Simulation summary

Cu₂MgGeTe₄ (I-42m) | Slack's formula on r2SCAN's elastic constants | lattice thermal conductivity at 300 K from the Slack model 2.18 W/(m K)